Task: estimate the r²SCAN on HSE06 geometries result for In at the Hf position (In_Hf) in monoclinic HfO2 (No. 14) (charge +1, spin 1, about C1 symmetry, nucleus: O with 2 Hf at 2.07 to 2.10 Å and 1 In at 2.08 Å, 2.77 Å from the atom with the most spin) (remark: a lower, rearranged state exists).
Answer: eQV_zz/h at the ¹⁷O nucleus -2.38 MHz and Voronoi spin population of the atom 0.097 electrons

Task: estimate the r²SCAN on HSE06 geometries result for interstitial O in alpha-quartz SiO2 (P3221) (charge -1, spin 1/2, about C1 symmetry, nucleus: O with 2 Si at 1.59 to 1.62 Å, 4.45 Å from the atom with the most spin).
Answer: eQV_zz/h at the ¹⁷O nucleus -5.65 MHz and Voronoi spin population of the atom 0.015 electrons

Q: What does r²SCAN on HSE06 geometries give for As at the Al position (As_Al) in sapphire (Al2O3) (charge +1, spin 1/2, about C3 symmetry, nucleus: O with 3 Al at 1.89 to 2.02 Å and 1 As at 2.00 Å, 2.0 Å from the atom with the most spin, mean of 3 alike) (remark: this charge is never the stable one; the sign means little, as η is near 1)?
A: The eQV_zz/h at the ¹⁷O nucleus is 3.10 MHz.

Task: estimate the HSE06 result for a Zn vacancy defect (Vac_Zn) in InGaZnO4 (No. 10) (Ga and Zn ordered in rows, charge -1, spin 1/2, about Cs symmetry, nucleus: O with 1 Zn at 2.02 Å and 3 In at 2.15 to 2.19 Å, 2.71 Å from the atom with the most spin) (remark: this charge is never the stable one; the sign means little, as η is near 1).
Answer: eQV_zz/h at the ¹⁷O nucleus 1.08 MHz and asymmetry parameter η 0.92